| Compound | Space group | System | Functional | Remark | Isotropic ¹¹⁵In hyperfine coupling a [MHz] | Axial ¹¹⁵In hyperfine coupling b (A∥ = a + 2b) [MHz] |
|---|---|---|---|---|---|---|
| bixbyite indium oxide | Ia3̄ | Fe incorporated on the In sublattice, charge 0, spin 5/2, on the In site with 6 O at a mean 2.19 Å, about C2 symmetry, nucleus: In with 6 O at 2.13 to 2.24 Å, 3.82 Å from the atom with the most spin, mean of 2 alike | DFT-HSE06 | the isotropic part lacks core polarization | 1.86 | 0.66 |